With DFT (LDA), we obtain for Si7C2Ge5 (R3m) (remark: doubtful) a mean density of states in a window of roughly ±0.4 eV centred on E$_{F}$ of 0.105 states/eV per atom.
With DFT-PBEsol, we obtain for B2 Os2 Th1 (Fddd) a mean density of states in a window of roughly ±0.4 eV centred on E$_{F}$ of 0.350 states/eV per atom.
Calculations on Ag3 Li3 Sn2 (Pmm2) (under -1% of biaxial strain in the (001) plane (on the ordered crystal's own axes)) with DFT-PBEsol yield a mean density of states in a window of roughly ±0.4 eV centred on E$_{F}$ of 0.269 states/eV per atom.
Calculations on Ti2NbAl3 (P-3m1) with DFT-PBE yield a mean density of states in a window of roughly ±0.4 eV centred on E$_{F}$ of 0.674 states/eV per atom.
Calculations on the (100) surface of IrPtGe2 (Pmn21) (5.5 Å film) with DFT (LDA) yield a mean density of states in a window of roughly ±0.4 eV centred on E$_{F}$ of 0.455 states/eV per atom.
With DFT (r2SCAN), we obtain for a neutral missing Si atom (site 2 of 2) in Ni1 Pd1 Si2 (Pmn2$_{1}$) (32-atom cell) a mean density of states in a window of roughly ±0.4 eV centred on E$_{F}$ of 0.267 states/eV per atom.
With DFT-PBE, we obtain for a neutral Nb vacancy in NbSiC2 (R3m) (28-atom cell) (remark: doubtful) a mean density of states in a window of roughly ±0.4 eV centred on E$_{F}$ of 0.272 states/eV per atom.
Calculations on Sn replacing Sb (next to 1 Cd and 3 In) in Cd1 In1 Sb2 Sr1 (P3m1) (16.7% Sn) with PBEsol+D3(BJ) yield a mean density of states in a window of roughly ±0.4 eV centred on E$_{F}$ of 0.277 states/eV per atom.
Calculations on a neutral Hf-on-Zr antisite in Hf1 N2 Zr1 (R-3m) (28-atom cell) with DFT (r2SCAN) yield a mean density of states in a window of roughly ±0.4 eV centred on E$_{F}$ of 0.307 states/eV per atom.
Calculations on Ge2 Pb1 Si1 (R3m) with DFT-PBE yield a mean density of states in a window of roughly ±0.4 eV centred on E$_{F}$ of 0.182 states/eV per atom.
Calculations on a neutral O interstitial defect in Hf4 N5 Ti1 (I4/mmm) (50-atom cell) with DFT (LDA) yield a mean density of states in a window of roughly ±0.4 eV centred on E$_{F}$ of 0.300 states/eV per atom.
With DFT-PBEsol, we obtain for a neutral missing S atom (5-fold site) in covellite CuS (P6$_{3}$/mmc) (36-atom cell) a mean density of states in a window of roughly ±0.4 eV centred on E$_{F}$ of 0.353 states/eV per atom.
With DFT-PBEsol, we obtain for N substituting for O in Ag5Pb2O6 (P-31m) (5.56% N) a mean density of states in a window of roughly ±0.4 eV centred on E$_{F}$ of 0.093 states/eV per atom.
With DFT-PBE, we obtain for Fe1 Mn1 Pd1 Pt5 (Amm2) a mean density of states in a window of roughly ±0.4 eV centred on E$_{F}$ of 0.876 states/eV per atom, a spin polarisation of the electronic states near the Fermi level of -8.38 % and a maximum atom-resolved spin moment of 3.805 μ_B.
Calculations on LaIr3 (R-3m) with DFT (LDA) yield a mean density of states in a window of roughly ±0.4 eV centred on E$_{F}$ of 0.883 states/eV per atom.
With DFT-PBEsol, we obtain for a neutral missing Al atom (site 6 of 6) in Al12 Nb1 Ta1 Ti2 (Pmmm) (32-atom cell) a mean density of states in a window of roughly ±0.4 eV centred on E$_{F}$ of 0.461 states/eV per atom.
With DFT-PBEsol, we obtain for Ge1 Si7 Ti4 (C2) a mean density of states in a window of roughly ±0.4 eV centred on E$_{F}$ of 0.368 states/eV per atom.
Calculations on Mg replacing Cd (site 4 of 5) in Cd5 In3 (P3m1) (20% Mg) with PBE+D3(BJ) yield a mean density of states in a window of roughly ±0.4 eV centred on E$_{F}$ of 0.397 states/eV per atom.
Calculations on Mo1 Nb1 Se4 (Pmma) with PBE+D3(BJ) (remark: doubtful) yield a mean density of states in a window of roughly ±0.4 eV centred on E$_{F}$ of 0.494 states/eV per atom.
Calculations on As replacing Te (3-fold site) in Re1 S2 Sn1 Te2 (Imm2) (8.33% As) with DFT-PBE yield a mean density of states in a window of roughly ±0.4 eV centred on E$_{F}$ of 0.363 states/eV per atom.
Calculations on S replacing Se in Hf1 Se1 Te1 (P3m1) (1 in 9) with PBE+D3(BJ) yield a mean density of states in a window of roughly ±0.4 eV centred on E$_{F}$ of 0.219 states/eV per atom.
With DFT (r2SCAN), we obtain for a neutral In vacancy in InGaSe2 (P4/mmm) (32-atom cell) a mean density of states in a window of roughly ±0.4 eV centred on E$_{F}$ of 0.338 states/eV per atom.
With DFT (r2SCAN), we obtain for Ba2SbVO6 (Pm) a mean density of states in a window of roughly ±0.4 eV centred on E$_{F}$ of 0.121 states/eV per atom, a spin polarisation of the electronic states near the Fermi level of 63.82 % and a maximum atom-resolved spin moment of 0.448 μ_B.
Calculations on As replacing Si (next to 4 Pd, 2 Pt and 2 Si) in Pd1 Pt1 Si2 (Pmc2$_{1}$) (1 in 16) with DFT (LDA) yield a mean density of states in a window of roughly ±0.4 eV centred on E$_{F}$ of 0.272 states/eV per atom.
With DFT-PBEsol, we obtain for a neutral O interstitial defect in Ir3 Mo1 (Pm-3m) (32-atom cell) a mean density of states in a window of roughly ±0.4 eV centred on E$_{F}$ of 0.741 states/eV per atom.
With DFT-PBEsol, we obtain for P1 W1 (P6$_{3}$mc) a mean density of states in a window of roughly ±0.4 eV centred on E$_{F}$ of 0.705 states/eV per atom.
With DFT (LDA), we obtain for Se substituting for Te in TeS3 (Im-3m) (1 in 8) a mean density of states in a window of roughly ±0.4 eV centred on E$_{F}$ of 0.537 states/eV per atom.
Calculations on P replacing Ge in C1 Ge1 Si2 (R3m) (25% P) with DFT-PBEsol yield a mean density of states in a window of roughly ±0.4 eV centred on E$_{F}$ of 0.215 states/eV per atom.
Calculations on a neutral missing Pd atom in delta-Pd$_{2}$Al$_{3}$ (P-3m1) (30-atom cell) with TPSS yield a mean density of states in a window of roughly ±0.4 eV centred on E$_{F}$ of 0.274 states/eV per atom.
Calculations on Mn replacing Ru in Pt1 Ru2 (Immm) (1 in 18) with DFT-PBE yield a mean density of states in a window of roughly ±0.4 eV centred on E$_{F}$ of 0.963 states/eV per atom, a spin polarisation of the electronic states near the Fermi level of 0.07 %, a cell spin magnetic moment of 1.242 μ_B and a maximum atom-resolved spin moment of 2.754 μ_B.
Calculations on Cl replacing N (next to 6 Ti) in Cr1 N4 Ti3 (Pm-3m) (25% Cl) with optB86b-vdW yield a mean density of states in a window of roughly ±0.4 eV centred on E$_{F}$ of 0.549 states/eV per atom, a spin polarisation of the electronic states near the Fermi level of 6.82 %, a cell spin magnetic moment of 2.935 μ_B and a maximum atom-resolved spin moment of 2.684 μ_B.
Calculations on Pb replacing Ta (site 3 of 3) in C5 Nb1 Ta3 Ti1 (R3m) (16.7% Pb) with DFT (r2SCAN) yield a mean density of states in a window of roughly ±0.4 eV centred on E$_{F}$ of 0.257 states/eV per atom.